According to PBEsol, Co substituting for Al at the Σ9 (221)[1-10] symmetric tilt grain boundary in CsCl-type RuAl (1.25 solute atoms per nm²) (remark: the functionals differ on the solute's moment) has a Co solute magnetic moment of 1.09 μB.